Computed values

ordered Ga0.5Al0.5N in P3m1, #156, C incorporated on the N sublattice (C_{N}) (site 6 of 6), 1 of 24 replaced / r²SCAN / energy of substitution 3.95 eV
tin nitride in P31c, #159, Ge incorporated on the Sn sublattice (Ge_{Sn}) (site 1 of 2), 1 of 12 replaced / r²SCAN (remark: doubtful: it includes the strain energy of another functional's geometry) / energy of substitution -0.56 eV
VIr3 in I4/mmm, Ag substituting for Ir (site 2 of 2), 1 in 24 / GGA-PBEsol / energy of substitution 1.51 eV
LiZrSiP in P4/nmm, Zn substituting for Li, 1 in 8 / rev-vdW-DF2 (remark: doubtful: it includes the strain energy of another functional's geometry) / energy of substitution 0.93 eV
NbWS4 in P-6m2, #187, Ta incorporated on the Nb sublattice (Ta_{Nb}), 1 of 4 replaced / PET-OMat-S (machine-learned potential) (remark: doubtful: it includes the strain energy of another functional's geometry) / energy of substitution -0.13 eV
cadmium chromium sulfide in I4_1/amd, #141, Bi incorporated on the Cd sublattice (Bi_{Cd}), 1 of 4 replaced / DFT-LDA / energy of substitution 1.81 eV
palladium silicide in P31m, #157, Al incorporated on the Si sublattice (Al_{Si}) (site 2 of 2), 1 of 9 replaced / PBE+rVV10L (remark: doubtful: it includes the strain energy of another functional's geometry) / energy of substitution 0.07 eV
ordered Hf0.5Ti0.5Cl4 in P2, #3, I incorporated on the Cl sublattice (I_{Cl}) (site 4 of 4), 1 of 24 replaced / PBE+D3(BJ) / energy of substitution 0.94 eV
Mg2ZnO3 in P2/m, #10, Al incorporated on the Zn sublattice (Al_{Zn}), 1 of 8 replaced / GGA-PBEsol / energy of substitution -1.61 eV
PdTiMoS6 in Cm, #8, Sb incorporated on the S sublattice (Sb_{S}) (site 4 of 6), 1 of 18 replaced / rev-vdW-DF2 (remark: doubtful: it includes the strain energy of another functional's geometry) / energy of substitution 1.21 eV
BAlN2 in P-4m2, #115, Si incorporated on the Al sublattice (Si_{Al}), biaxially strained by -1% in the ordered crystal's own (001) plane, 1 out of 8 / WC (remark: doubtful: it includes the strain energy of another functional's geometry) / energy of substitution 1.82 eV
NiZnAl4 in I422, #97, Ga incorporated on the Zn sublattice (Ga_{Zn}), 1 of 4 replaced / GGA-PBEsol / energy of substitution 0.11 eV
HfSnO4 in P-3m1, #164, N incorporated on the O sublattice (N_{O}) (next to 3 Sn), 1 of 16 replaced / GGA-PBEsol (remark: doubtful: it includes the strain energy of another functional's geometry) / energy of substitution 4.27 eV
aluminum monoselenide in P-6m2, #187, P incorporated on the Se sublattice (P_{Se}) (site 2 of 2), 1 of 16 replaced / DFT-LDA / energy of substitution 1.55 eV
CsCo2As2 in I4/mmm, #139, Cu incorporated on the Co sublattice (Cu_{Co}), 1 of 10 replaced / r²SCAN / energy of substitution 0.86 eV
La5Pb3 in P6_3/mcm, #193, Sr incorporated on the La sublattice (Sr_{La}) (8-fold site), 1 of 20 replaced / r²SCAN / energy of substitution 0.11 eV